Simulation summary

Q: What does r2SCAN meta-GGA give for NbRu2NiAl2(010) (Amm2, No. 38) (8.4 Å thick film)?
A: The surface energy is 2.15 J/m².

Task: estimate the EAM (force field) result for FePd2Ni5(100) (I4/mmm, No. 139) (3.6 Å thick film).
Answer: surface energy 1.73 J/m²

Q: What does HSE06 hybrid DFT give for the (11-20) surface of In2Al3P4Sb (R3m) (6.1 Å film)?
A: The surface energy is 0.74 J/m².

Q: What does PBEsol+D3(BJ) give for LiUN2(001) (I41/amd, No. 141) (8.3 Å thick film) (remark: doubtful: it includes the strain energy of another functional's geometry)?
A: The surface energy is 1.45 J/m².

Task: estimate the r2SCAN meta-GGA result for TaCrB4(11-20) (P6/mmm, No. 191) (7.6 Å thick film) (remark: doubtful: it includes the strain energy of another functional's geometry).
Answer: surface energy 3.03 J/m²

Q: What does r2SCAN meta-GGA give for LiSbO3(11-20) (R-3c, No. 167) (10.4 Å thick film)?
A: The surface energy is 1.66 J/m².

Task: estimate the r2SCAN+SOC result for Sc5GaTe4(110) (I4/m, No. 87) (12.9 Å thick film) (remark: doubtful: it includes the strain energy of another functional's geometry).
Answer: surface energy 0.55 J/m²

Task: estimate the GGA-PBEsol result for La4SnSe3(100) (I4/mmm, No. 139) (12.3 Å thick film).
Answer: surface energy 0.57 J/m²